Simulation summary

CaRhAs in I41md; DFT-r2SCAN; hyperbolic spectral bandwidth Δ(ħω): 0.00 eV; average interband dielectric loss factor ε″ over the 800–2500 nm band: 26